NO on an unsupported h-BN monolayer, coverage 0.74 per nm², intact | r²SCAN+rVV10 | net QTAIM charge of the adsorbate -0.03 e | vacuum-level change caused by the adsorbate 0.03 eV | unsigned net spin moment of the adsorbate by Hirshfeld population analysis 0.98 Bohr magnetons
alpha-Al₂O₃, Hᵢ-Cl_O pair, charge +1, spin 1/2, about C1 symmetry, nucleus: O with 4 Al at 1.86 to 1.98 Å and 1 H at 2.03 Å, 2.03 Å from the atom with the most spin | r²SCAN on HSE06 geometries (remark: this charge is never the stable one) | ¹⁷O C_Q 2.12 MHz | atomic spin population (Voronoi partitioning) 0.051 electrons
H/O/TiN(111) with a full O layer on the next-layer N sites and an H:O ratio of 1:3, H sitting on O, reaction O-H* + Ru(tmm)(CO)3 → O-Ru(CO)3(tmm·H)* (Ru(tmm)(CO)3 = tricarbonyl(trimethylenemethane)ruthenium) at a full inhibitor layer of trimethoxy(propyl)silane (bound by Si(nPr)(OMe)3 + H* → SiC5H13O2* + CH4O; 1.8 per nm²), 1.62 nm² cell, gas at 10 Pa | transition-state theory on rev-vdW-DF2//r²SCAN+rVV10 (remark: not checked against measurements; from a constrained structure, not a true saddle; with estimated vibrations) | common logarithm of the forward reaction rate coefficient (per second, from the adsorbed state) at 250 °C -4.6
gas-phase dissociative electron attachment e⁻ + n-C4H10 → nBu⁻ + H, parent molecule: butane | ωB97M-V//ωB97X-D3(BJ) (remark: not checked against measurements) | E_th (thermochemical, 0 K) 4.31 eV
lanthanum-doped zinc blende Al₀.₈₃Sc₀.₁₇N, 12.5 at.% on the cation sublattice, stress-free, one quasi-random Al34Sc8La6N48 cell | r²SCAN+rVV10 (remark: the same calculation in HSE06 missed its lab check) | calculated electronic band gap (counting any defect levels) 2.54 eV
the Σ33 (441)[1-10] symmetric tilt grain boundary in rock-salt MgO | PBEsol (remark: not checked against measurements) | interfacial energy of the grain boundary 2.094 J/m^2
Ag in Fm3̄m, suspended 0.77 nm diameter [111]-oriented nanowire, 19 atoms per repeat | PBEsol on rescaled r²SCAN geometries (remark: not checked against measurements) | formation energy per atom relative to the parent bulk crystal at 0 K 0.691 eV atom⁻¹ | excess energy per unit nominal surface area at 0 K 1.26 J/m^2
CH₂NC* → CHNC* + H* on the Sc/Si-terminated ScSi(010) surface (lattice constants c < a < b) | harmonic transition-state theory on r²SCAN+rVV10//rev-vdW-DF2 (remark: the same calculation in rev-vdW-DF2 missed its lab check on barriers; the program warned about an electronic state) | log10 of the reverse rate constant in s⁻¹ at 300 °C, per site at unit coverages 5.7
W₂C in P3̄1m, Co impurity, rich limits set by the pure elements or spontaneous vacancies, ignoring other compounds | PBEsol on r²SCAN geometries (remark: the same calculation in r2SCAN missed its lab check; this route is in doubt) | equilibrium E_a for W-vacancy-assisted diffusion from the ground-state site, W-rich 4.33 eV | C-rich equilibrium activation enthalpy of diffusion via V_W, with its most stable site as the zero of energy 4.22 eV
reaction MoO2I2(g) + 4 BH3(g) → Mo(s) + 2 BH2OH(g) + 2 BH2I(g) + H2(g) | r²SCAN+rVV10//rev-vdW-DF2 (remark: this method missed its lab check, putting depositions too far uphill) | reaction energy (electronic) -3.81 eV | reaction free energy at 200 °C with each gas at 1 bar -3.59 eV | reaction free energy at 300 °C with each gas at 1 bar -3.59 eV | reaction free energy at 400 °C with each gas at 1 bar -3.58 eV
gas-phase reaction InCl3 + H2S → InCl2(SH) + HCl | transition-state theory on ωB97M-V//PBE0-D3(BJ) (remark: not checked against measurements; the saddle lies below the separated products; the barrier from the reactants' complex may be much higher) | decadic logarithm of the rate per molecule (s⁻¹) at T = 200 °C with 100 Pa of the co-reactant 2.2 | decadic logarithm of the rate per molecule (s⁻¹) at T = 300 °C with 100 Pa of the co-reactant 2.3 | decadic logarithm of the rate per molecule (s⁻¹) at T = 400 °C with 100 Pa of the co-reactant 2.4
4H-SiC in P63mc, B on C's site, on the quasi-cubic site of C, net spin 2 μB at charge +1 and 1 μB at charge 0 | HISS (remark: this method missed its lab check) | (+/0) thermodynamic transition level above the valence band edge 0.25 eV | (+/0) thermodynamic transition level below the conduction band edge 3.43 eV
hydroxylated monoclinic ZrO₂ (1̄11) surface with a bridging OH density of 4.5 nm⁻², bis(ethylcyclopentadienyl)ruthenium adsorbed on a full inhibitor layer of butanal (bound by butanal + H* → C4H9O*; 3.0 per nm²), less one molecule per cell,, 1.33 nm² cell | HSE06-D3(BJ)//r²SCAN+rVV10 (remark: not checked against measurements) | molecular adsorption energy (negative if bound) -1.31 eV
bare RuAl(110), surface Ru atom (bonded to H, 6 Al and 4 Ru; level with the adsorbate-free surface's top heavy atom; one of 2 alike) beside reacted H2S (split into S (on Al and Ru) and 2 × H (on Ru)), coverage 1.00 per nm² | r²SCAN+rVV10 (remark: other products may be lower) | ruthenium–hydrogen bond length 1.84 Å | d_min(Ru–Al) 2.55 Å | maximum Ru–Al bond length 2.61 Å | shortest Ru–Ru bond length 2.98 Å | Ru-Ru bond length (max) 3.01 Å
InGaZnO₄ quenched into the amorphous state at 3 K ps⁻¹, O atom (bonded to 2 In, 1 Ga and 1 Zn; to 2 In and 1 Ga without the defect; 3.56 Å from the defect) at interstitial H (charge -1; as a hydroxyl; nearest metals Ga at 2.4 Å, Zn at 2.6 Å, Ga at 2.6 Å, In at 2.7 Å and In at 2.9 Å) | HSE06 on r²SCAN geometries (remark: such values missed their lab check; a learned potential made the glass; metals trap two of the electrons, and in HSE06 such forms are almost never as stable as charge +1; includes a lasting rearrangement of the glass) | ¹⁷O quadrupole coupling constant (C_Q) -1.93 MHz
Pt₅ZnAs in P4/mmm, r2SCAN structure | r²SCAN with spin–orbit coupling + Boltzmann transport with a constant relaxation time (remark: the same calculation in r2SCAN missed its lab check on Hall coefficients for a constant mean free path) | ordinary Hall effect (OHE) coefficient in a weak a-axis magnetic field at 295 K (negative for electrons) 7.69 ×10⁻¹⁰ m³/C | ordinary weak-field Hall coefficient at 295 K with the field along the c axis (negative for electron-like carriers) 2.20 ×10⁻¹⁰ m³/C | direction-averaged ordinary low-field Hall coefficient R_H at 295 K (negative for electrons) 5.86 ×10⁻¹⁰ m³/C
CoSi₂ in Fm3̄m, substrate-free layer, 1.13 nm thick, parallel to the (110) plane, 6 atomic layers, with 5 O atoms/nm² adsorbed in an ordered layer on the top face, 300 K, current along [1-10], by projection on atomic spheres | r2SCAN | relative contribution of atomic layer 6 from the top (cobalt and silicon) to the ballistic conductance 17.2 %
atomic oxygen adsorbed on the aluminum-terminated (110) surface of Al₃Ti, 1.4 O atoms/nm², most stable site | r²SCAN+rVV10 on rescaled rev-vdW-DF2 geometries (remark: the same calculation in rev-vdW-DF2 missed its lab check on pure metals) | adsorption energy E_ad of oxygen with μ_O = E(H₂O) − E(H₂) (gas-phase molecules, E_ad < 0 exothermic) -2.04 eV
a free-standing (100) film of 6 cation layers cut from monoclinic (P21/c) HfO2, with 3 H2O taken up on each face per 27 Å² cell | one-shot HSE06 on r²SCAN+rVV10 orbitals and geometries (remark: not checked against measurements; some molecules are loosely bound and turn easily; sensitive to the arrangement of H; the k-mesh can miss a band edge) | ionisation energy on the higher-vacuum-level side 8.50 eV | ionisation potential referenced to the lower of the two faces' vacuum levels 7.26 eV | electron affinity (E_vac − E_C), higher-E_vac face 2.54 eV | electron affinity relative to the lower of the film's two vacuum levels 1.31 eV | calculated electronic band gap (counting any surface states) 5.96 eV
amorphous oxide with a metal composition of In:Ga:Zn = 1:1:4, O atom (neighbours Ga at 1.85 Å (which has 4 O), Zn at 1.93 Å (4 O), Zn at 1.95 Å (3 O); 3.22 Å from the defect) at an O vacancy (charge +1; the missing O was bonded to 4 Zn; nearest metals Zn at 1.8 Å, Zn at 1.9 Å, Zn at 2.0 Å, Zn at 2.3 Å and Ga at 3.5 Å) | r2SCAN (remark: a learned potential made the glass; this form is never the stable one in HSE06) | s-orbital spin population in the atom's PAW sphere 0.002 electrons | p-electron spin moment of the atom within its PAW sphere 0.049 electrons
amorphous gallium zinc oxide with an atomic Ga:Zn ratio of 5:1, metal atom (of those within 4 Å) whose 1s level changes most at interstitial H (charge +1) | LAK on r²SCAN geometries (remark: such values missed their lab check; a learned potential made the glass; some sites include a lasting rearrangement of the glass) | maximum absolute ⁷¹Ga quadrupolar coupling constant C_Q among 4 sites where that atom is Ga 20.5 MHz | std. dev. (1σ) of abs(C_Q) for ⁷¹Ga over 4 sites where the atom is Ga 4.3 MHz
otherwise H-covered Si(110), reaction Si2Cl6(g) → Si2Cl5* + Cl* (dissociative adsorption) at two bonded surface atoms (bare Si and bare Si), 1.25 nm² cell | rev-vdW-DF2//r²SCAN+rVV10 (remark: r2SCAN+rVV10 missed its lab check on barriers) | transition-state energy above the adsorbed reactants 0.25 eV | TS energy relative to isolated reactants -0.21 eV | energy barrier in the reverse direction 1.95 eV | overall activation energy (maximum energy increase from any state to any later state) 0.25 eV
unpassivated, adsorbate-free Si(001) surface, 2×1, reaction P (second layer) + Si (top layer) → P (top layer) + Si (second layer) (direct exchange between the top two layers; the two bonded atoms swap places directly, with no adatom or vacancy to help), 2.36 nm² cell | r²SCAN+rVV10 (remark: not checked against measurements; a bare dimer is flat rather than buckled in some state) | ΔE_rxn, product at the best site found -0.77 eV
unpassivated, adsorbate-free Ge(001) surface, 2×1, neutral Sb atom on Ge's site, 1.28 nm² cell | RPBE//r²SCAN+rVV10 (remark: r2SCAN+rVV10 missed its lab check) | E_seg, 9th → 6th layer (negative if favorable) -0.15 eV
Ru in P6₃/mmc, adsorbed Cl* on the (0001) facet, unreconstructed, with the B step (close-packed, with a triangular microfacet), on the vicinal (01-19) surface with terraces 10.5 Å wide on average, between A and B steps in turn, one Cl per 8.1 Å of step, with Cl in the terrace's middle, in an hcp hollow, bonded to 3 Ru of the terrace | RPBE on rescaled PBEsol geometries (remark: not checked against measurements; a single point with large forces left, so relaxing it would change the energy) | ΔE vs. lowest-energy terrace site 0.09 eV
bare anatase TiO2(101), surface Ti atom (bonded to 5 O; 0.9 Å below the surface's top heavy atom; one of 6 alike) | r²SCAN+rVV10 | d_min(Ti–O) 1.77 Å | maximum Ti–O bond length 2.03 Å
polar orthorhombic (Pca21) ZrO2 with Y on 6.25% of the cation sites and Nb on 6.25% of the cation sites, (001) film at -2% biaxial strain, one quasi-random Zr28Y2Nb2O64 cell, single domain, axis 1 the long one and 3 along the polarization as counted from fluorite | LDA (remark: not checked against measurements) | out-of-plane d33,f of a substrate-clamped film -3.11 pm/V
an isolated pair of neutral As and Sb atoms, lowest electronic state found, classical scattering by the repulsive part of the potential, by centre-of-mass energy | scalar-relativistic MP2 (remark: not checked against measurements) | MTCS at 100 eV 4.73 Å² | MTCS at 300 eV 3.02 Å²
intermediate of the gas-phase oxidative addition Rh(C2H4)Cp + H2 → RhH2(C2H4)Cp, singlet, with both the old and the new bonds | ωB97X-D3(BJ) | S_rel (298 K, 1 bar, separated reactants as zero) -124.4 J/(mol K) | Hirshfeld charge of the first reactant fragment 0.02 e
AlCl-covered Rh(211), 1.07 nm² cell | optB88-vdW//rev-vdW-DF2 (remark: not checked against measurements) | average adsorption energy per adsorbate at a coverage of 13.1 nm⁻² (negative if bound) -3.07 eV
Al₃Hf in I4/mmm, randomly distributed Hf vacancies, D022 structure, 6.2 per 100 lattice sites, or 25% of the Hf sites, atoms at rest, averaged over directions | LDA + Kubo-Greenwood on PBEsol geometries (remark: not checked against measurements) | ρ_0 123 micro-ohm cm | concentration-normalised residual resistivity of the defects 20 μΩ cm per % of sites
gaseous HfCl4(C2H4), name: tetrachloro(ethylene)hafnium | PBE0-D3(BJ)//ωB97X-D3(BJ) (remark: not checked against measurements; DFT may falsely share the charge between the ion's pieces) | adiabatic IP (cation fragments into a weakly bound complex) 9.59 eV